Computed values

tetragonal LuNaO2 in I41/amd, No. 141, (001) facet, 7.5 Å film
functional: PBE
avg. NN distance rNN: 2.185 Å
separation of the film's two opposite outermost atomic planes: 5.669 Å
shortest interatomic distance: 2.069 Å

LiGaGe in P63mc, (11-20) surface, 4.2 Å film
functional: PBEsol
avg. NN distance rNN: 2.535 Å
separation of the film's two opposite outermost atomic planes: 2.524 Å
shortest interatomic distance: 2.474 Å

N3Ta2W, thin film exposing the (10-10) face, about 9 Å thick (on the ordered crystal's own axes), with C for the outermost N
functional: PBEsol
avg. NN distance rNN: 2.018 Å
thickness d from the bottommost to the topmost atom: 7.945 Å
substituent–host NN distance in the slab: 1.949 Å

cubic Au3W in Fm-3m, No. 225
functional: r2SCAN
avg. NN distance rNN: 2.804 Å
unit-cell parameter a: 6.475 Å
mean bond length at the Au site for 8-fold coordination: 2.804 Å
mean bond length at the W site for 8-fold coordination: 2.804 Å

orthorhombic AgCu2Sn in Ama2, No. 40, (100) facet, 8.9 Å film
functional: PBE
avg. NN distance rNN: 2.655 Å
separation of the film's two opposite outermost atomic planes: 7.019 Å
shortest interatomic distance: 2.566 Å

rhombohedral Bi2PdPtY2 in R3m, No. 160, (11-20) facet, 4.7 Å film
functional: PBEsol
avg. NN distance rNN: 2.701 Å
separation of the film's two opposite outermost atomic planes: 2.762 Å
shortest interatomic distance: 2.617 Å

rhombohedral PbSi9 in R3m, No. 160, (11-20) facet, 5.9 Å film
functional: PBE
avg. NN distance rNN: 2.356 Å
separation of the film's two opposite outermost atomic planes: 5.913 Å
shortest interatomic distance: 2.262 Å

monoclinic CuNi in C2/m, No. 12, (001) facet, 4.2 Å film
functional: LDA
avg. NN distance rNN: 2.386 Å
separation of the film's two opposite outermost atomic planes: 2.997 Å
shortest interatomic distance: 2.381 Å

orthorhombic dinickel silicide (Ni2Si) in Pnma, No. 62, (010) facet, 3.7 Å film
functional: PBEsol
avg. NN distance rNN: 2.336 Å
separation of the film's two opposite outermost atomic planes: 2.307 Å
shortest interatomic distance: 2.288 Å

tetragonal BaO4RuSr in I4mm, No. 107, (100) facet, 5.8 Å film
functional: PBEsol
avg. NN distance rNN: 2.165 Å
separation of the film's two opposite outermost atomic planes: 4.240 Å
shortest interatomic distance: 1.944 Å

trigonal ordered InSe0.5S0.5 in P-3m1, No. 164, free-standing 2D crystal, 1 layer
functional: PBE+D3(BJ)
avg. NN distance rNN: 2.594 Å
thickness d from the bottommost to the topmost atom: 5.284 Å
unit-cell parameter a: 3.936 Å

trigonal AgAu3In in P3m1, No. 156, (11-20) facet, 6.9 Å film
functional: PBE
avg. NN distance rNN: 2.784 Å
separation of the film's two opposite outermost atomic planes: 5.065 Å
shortest interatomic distance: 2.745 Å